DFT results

Q: What does HISS give for a (110) film of TiCoNiCu (about 8 Å thick, with Mo for the outermost Cu)?
A: The work function is 4.29 eV.

Q: What does vdW-DF give for a (101)-oriented AgZn4 surface (space group I4/mmm) (8.2 Å film)?
A: The work function is 3.64 eV.

Q: What does r2SCAN+SOC give for a (110)-oriented platinum digermanide surface (space group Pnnm) (16.9 Å film)?
A: The work function is 4.45 eV.

Q: What does GGA-PBEsol give for a (001)-oriented HfNi4P2 surface (space group P42/mnm) (5.3 Å film)?
A: The work function is 4.63 eV.

Task: estimate the GGA-PBEsol result for a (101)-oriented Ta2Ru3Al surface (space group P4/mmm) (8.8 Å film).
Answer: work function 3.92 eV

Task: estimate the r²SCAN result for a (001)-oriented Fe2Pt2Ni3 surface (space group I4/mmm) (12.4 Å film).
Answer: work function 4.65 eV

Task: estimate the HSE06+D3(BJ) result for a sheet of NbGeTe4 (space group Cmc21) (2 layers).
Answer: work function 4.66 eV

Task: estimate the DFT-LDA result for a (110)-oriented B2 ScZn surface (space group Pm-3m) (14.0 Å film).
Answer: work function 4.04 eV